With HSE06@PBE, we obtain for PtSn2S3Se3 in Cm a calculated band gap of 1.61 eV.
With DFT-PBEsol, we obtain for AlInS3 in R3c a formation energy of -0.83 eV/atom.
With WC, we obtain for a (001) film of NbWSi4 (about 12 Å thick, with arsenic in place of the outermost silicon) a work function of 4.73 eV.
With optB88-vdW, we obtain for the Si_i (q = 0) defect in Zn2CaSi2 in Imm2 (25-atom simulation cell, with respect to the elemental phases) (remark: doubtful: it includes the strain energy of another functional's geometry) a formation energy of 2.32 eV.
With HSE06@PBE, we obtain for AlGa2PAs2 in Cm a calculated smallest direct gap of 2.124 eV.
Calculations on ordered Rb0.25Na0.75LiO in Pm with DFT-PBEsol yield a density of 2.778 g/cm³, a mean distance to the nearest neighbour of 2.093 Å, a lattice constant a of 5.873 Å, a lattice constant b of 3.345 Å, a lattice constant c of 7.492 Å and a β of the conventional cell of 90.45 °.
Calculations on a (010)-oriented PtTiSi surface in Pnma (5.7-Å-thick slab) with optB88-vdW (remark: doubtful: it includes the strain energy of another functional's geometry) yield a surface energy of 2.43 J/m2.
Calculations on Al2NP in R3m with DFT-PBE yield a shear modulus (Hill average) of 52.30 GPa, a Young's modulus (Hill average) of 135.3 GPa, an elastic constant C11 of 175.6 GPa, an elastic constant C12 of 77.30 GPa, an elastic constant C13 of 54.64 GPa and an elastic constant C33 of 269.1 GPa.